First-principles data

r²SCAN on HSE06 geometries gives the (Lu_Hf + W_Hf) complex in baddeleyite-type HfO2 (Q = -1, S = 1, ~C1) a net spin magnetization summed over all Hf sites of 0.08 electrons, a net spin magnetization summed over all Lu sites of 0.00 electrons, a net spin magnetization summed over all O sites of 0.45 electrons and a net spin magnetization summed over all W sites of 1.46 electrons.